DFT results

We ran r2SCAN on trigonal Ga3As2Sb (P31m, No. 157) and found that its minimum optical phonon frequency ω_min at the Γ point (imaginary modes negative) is 52.76 cm-1, its directionally averaged lattice thermal conductivity κ_L at 300 K is 20.56 W m⁻¹ K⁻¹, its phonon thermal conductivity κ_ph in the plane normal to c at 300 K is 20.78 W m⁻¹ K⁻¹, its lattice thermal conductivity parallel to c (300 K) is 20.11 W m⁻¹ K⁻¹ and its directionally averaged lattice thermal conductivity at 300 K without isotope scattering is 20.94 W m⁻¹ K⁻¹.

We ran HSE06 on stannite silver zinc tin sulfide and found that its theoretical band-gap energy is 1.40 eV.

When LiTiCu4 (F-43m) is calculated with PBEsol, the DOS within ~0.2 eV of E_F is 0.759 states/eV per atom, the G_H is 55.56 GPa, the Young's modulus (Voigt–Reuss–Hill average) is 145.1 GPa, the C11 is 178.0 GPa, the C12 is 97.29 GPa and the C44 is 68.85 GPa.

We ran HSE06 on monoclinic PrAlSe2 (Pm, No. 6) (cell parameters taken from PrGaSe2) and found that its maximum spin magnetic moment on a single atom is 1.916 μB.

When Ti10CdIn (C2/m) (-1% uniaxial strain along [100]) is calculated with r²SCAN+rVV10, the DOS within ~0.4 eV of E_F is 1.215 states/eV per atom.

When rhombohedral Cs3Ag3As2 (R-3m, No. 166) is calculated with PET-OMAD-S (machine-learned potential), the cell volume per atom is 31.7 Å³/atom.

When hexagonal ordered Zr0.5Ti0.5N (P-6, No. 174) is calculated with r2SCAN, the density is 5.876 g/cm3, the average nearest-neighbor distance ⟨d_NN⟩ is 2.101 Å, the unit-cell parameter a is 5.282 Å, the unit-cell edge length c is 5.863 Å and the mean first-shell distance at the Ti site is 2.116 Å.

We ran r²SCAN+SOC on WSnO4 (Pnna) (+2.25% biaxial strain in the (100) plane) and found that its strain energy E_s is 7.900 meV per atom and its direction-averaged in-plane stress σ_ip (positive for tension) is 3.928 GPa.

When AgNaSn2I6 (R3) is calculated with r2SCAN, the cell volume per atom is 39.1 Å³/atom.

When cubic V3SnN (Pm-3m, No. 221) is calculated with PBEsol (remark: without LO-TO splitting), the maximum zone-center phonon frequency (no LO-TO splitting) is 635 cm-1.

We ran MACE-MPA-0+D3(BJ) (machine-learned potential) on orthorhombic KGaO2 (potassium metagallate) (Pna2_1, No. 33) and found that its G_H is 29.23 GPa, its Young's modulus (Voigt–Reuss–Hill average) is 75.73 GPa, its Poisson's ratio (Voigt–Reuss–Hill average) is 0.296, its longitudinal sound velocity v_l (polycrystalline) is 5.185 km s⁻¹, its S-wave velocity of the polycrystalline material is 2.793 km s⁻¹ and its θ_D from elastic constants is 371.5 K.

When trigonal CaSnWO6 (P312, No. 149) is calculated with LDA, the formation energy per atom is -2.57 eV/atom.

When Na2RuBr6 (Fm-3m) is calculated with LDA, the net magnetization is 0.22 μB per atom.

When rhombohedral Mg3N2 (magnesium nitride) (R-3c, No. 167) (+1% uniaxial strain parallel to [0001]) is calculated with PET-MAD-S 1.6+D3(BJ) (machine-learned potential), the strain energy E_s is 0.674 meV per atom and the uniaxial stress (+ tensile, − compressive) is 1.871 GPa.

We ran PBEsol on hexagonal ordered Si0.5Ge0.5 (P6_3mc, No. 186) (-0.5% (10-10) biaxial strain) and found that its cell volume per atom is 21.1 Å³/atom.

We ran B1WC on trigonal RbLiAg2Te2 (P-3m1, No. 164) and found that its theoretical E_g^dir is 1.529 eV.

We ran r2SCAN on tetragonal Na2ZnSiSe4 (I-4, No. 82) and found that its formation energy per atom is -0.95 eV/atom.

We ran r2SCAN on monoclinic Fr6H2BrCl3 (Cm, No. 8) (+3% (100) biaxial strain) and found that its minimum optical phonon frequency ω_min at the Γ point (imaginary modes negative) is 21.08 cm-1, its one-third of the trace of the high-frequency dielectric tensor is 2.592 and its long-wavelength index of refraction (isotropic average) is 1.610.

When TlSe-type KInS2 (I4/mcm) is calculated with HSE06, the theoretical E_g^dir is 3.311 eV and the directionally averaged hole effective mass (harmonic mean) is 0.995 m₀.

When cubic InGa2Sn (Fm-3m, No. 225) is calculated with HSE06 (remark: without LO-TO splitting), the maximum zone-center phonon frequency (no LO-TO splitting) is 102 cm-1.

When cubic HfAuGa (F-43m, No. 216) is calculated with PBEsol, the theoretical E_g^dir is 0.856 eV.

When hexagonal Mn5Fe (P-62m, No. 189) (strained +1.12% in shear between [11-20] and [1-100]) is calculated with PET-OMat-S (machine-learned potential), the minimum optical phonon frequency ω_min at the Γ point (imaginary modes negative) is 155.9 cm-1.

We ran PBEsol on cubic Mg2C (dimagnesium carbide) (Fm-3m, No. 225) and found that its cell volume per atom is 13.3 Å³/atom.

We ran r2SCAN on rhombohedral Al5P3AsSb (R3m, No. 160) (remark: without LO-TO splitting) and found that its maximum zone-center phonon frequency (no LO-TO splitting) is 459 cm-1.

We ran DD-RSH-CAM on AcHgO6I (P312) (+2% biaxial strain in the (10-10) plane) and found that its theoretical E_g^dir is 4.684 eV.

We ran HSE06 on rhombohedral In4AlAs4Sb (R3m, No. 160) (strained +2.25% in shear between [1-100] and [11-20]) and found that its theoretical band-gap energy is 0.44 eV.

When L12 Ni3In is calculated with HISS, the minimum optical phonon frequency ω_min at the Γ point (imaginary modes negative) is 147.7 cm-1.

We ran r²SCAN+SOC on Pt2B (P63/mmc) (+1.12% shear strain between [0001] and [11-20]) and found that its theoretical band-gap energy is 0.00 eV.

When trigonal PbTiS2Se2 (P3m1, No. 156) is calculated with LDA, the DOS within ~0.4 eV of E_F is 0.495 states/eV per atom.

When tetragonal Co2PdPt5 (I4/mmm, No. 139) (ε = +2.4% along [001], all other strain components zero) is calculated with r2SCAN, the DOS within ~0.2 eV of E_F is 0.785 states/eV per atom, the spin polarisation in the vicinity of the Fermi level is -20.14 %, the maximum spin magnetic moment on a single atom is 2.300 μB and the uniaxial stress (+ tensile, − compressive) is 7.152 GPa.

When CaYZn4 (Immm) is calculated with HISS, the DOS within ~0.2 eV of E_F is 0.403 states/eV per atom.

When rhombohedral Pb4CdSTe4 (R-3m, No. 166) (at p = 2 GPa) is calculated with r2SCAN, the cell volume per atom is 30.5 Å³/atom.